DFT results

With r2SCAN, we obtain for Li₂KAgF₄ (space group I4̄, tetragonal) a calculated band gap of 3.08 eV. Calculations on Ba₂AgSb (space group Fm3̄m, cubic) with r2SCAN yield a unit-cell parameter a of 8.330 Å. Calculations on a neutral As vacancy (site 2 of 5) in Ga₃Al₃As₅Sb (space group P1, triclinic) (24-atom cell, from the pure elements) with PBE (remark: doubtful) yield a defect formation energy of 3.27 eV. Calculations on TaNbAsP (space group Pc, monoclinic) with PET-OMat-S (machine-learned potential) yield a G_Hill of 98.61 GPa, an isotropic Young's modulus in the Voigt–Reuss–Hill (VRH) scheme of 250.4 GPa and a νH of 0.270. Calculations on the (100) surface of TiMo (space group Cmmm) (4.7 Å film) with PBEsol yield a near-Fermi-level density of states (DOS, window half-width ≈ 0.2 eV) of 1.337 states/eV per atom. With LDA, we obtain for Bi substituting for Se in Pb3S2Se (space group I4/mmm) (1 in 5) (remark: doubtful: it includes the strain energy of another functional's geometry) a substitution energy E_sub of 2.25 eV. With PBEsol, we obtain for the (1 0 0) PdNiGe₂ surface (space group Pmn2₁, orthorhombic) (3.5 Å film) a near-Fermi-level density of states (DOS, window half-width ≈ 0.2 eV) of 0.587 states/eV per atom. Calculations on the (0001) surface of β-Si3N4 (space group P63/m) (4.4 Å film) with HSE06@PBE yield an electron affinity χ of 4.06 eV. When Si3N4 (amorphous) is measured, the electron affinity is 2.1 eV.